First-principles data

Task: estimate the DFT (PBE) result for W₂Al [P3̄m1, No. 164] (no spin).
Answer: ΔE_f 0.00 eV per atom

Task: estimate the r²SCAN+U result for K₂Fe₆O₉ [C2, No. 5].
Answer: ΔE_f -1.56 eV per atom

Q: What does DFT (r2SCAN) give for Tl₂CdSnTe₄ [I4̄2m, No. 121]?
A: The theoretical electronic band gap is 0.76 eV.

Task: estimate the r²SCAN+rVV10 result for LiBF₄ [P4̄2m, No. 111].
Answer: net magnetic moment μ 0.00 μ_B/atom

Task: estimate the optB86b-vdW result for Au₄P₂S₆ [C2, No. 5].
Answer: net magnetic moment μ 0.00 μ_B/atom

Q: What does PBE0 give for CuMn₂Ti₂O₆(OH)₄ [P2₁/c, No. 14]?
A: The maximum atomic magnetic moment μ_max is 3.27 μ_B, the μ_0M_s is 0.00 T and the lowest energy among non-FM spin configurations, referenced to FM is -10 meV per magnetic atom.

Q: What does r²SCANh give for BaSr₄S₅ [Immm, No. 71]?
A: The mean atomic volume is 28.6 Å^3/atom.

Task: estimate the DD-r²SCANH with spin-orbit coupling result for Ba(AsF₆)₂ [P4̄m2, No. 115].
Answer: theoretical electronic band gap 12.79 eV

Q: What does r²SCAN with spin-orbit coupling in second variation give for PbMnF₆ [R3̄m, No. 166]?
A: The orbital magnetic moment of the most magnetic atom (r2SCAN) is -0.019 μ_B.

Q: What does r²SCAN+rVV10 give for LaRuI [P63/mmc]?
A: The D_calc is 6.45 g/cm³, the E_compound − E_competing phases is 108 meV atom⁻¹, the cohesive energy per atom is 5.01 eV per atom and the density of states at the Fermi level is 0.56 per eV per atom.

Q: What does DFT (r2SCAN) give for kesterite Cu₂MnSnSe₄?
A: The rigidity modulus is 22 GPa and the elastic modulus is 59 GPa.

Task: estimate the an optimally tuned hybrid (PBE-based) result for elpasolite Cs₂NaInBr₆.
Answer: optimally tuned short-range exact-exchange fraction 44.7 % and Wannier spread Ω of the orbital used for tuning 1.93 Å²